- methylated a-SiO2 (SiOCH model) with 2.8 Si-CH3 and 1.4 OH per nm², reaction OH* + HCOOH → O2CH* + H2O, A = 1.45 nm², P = 10 Pa: transition-state theory on r2SCAN+rVV10 (remark: not checked against measurements; one patch of a glass that a learned potential made; the slab may have a lower form) Arrhenius activation energy of desorption of the gaseous product (250 °C) 0.27 eV, log10 of the prefactor of desorption of the gaseous product in s⁻¹ (250 °C) 14.9, log10 of the rate constant of desorption of the gaseous product in s⁻¹ (250 °C) 12.2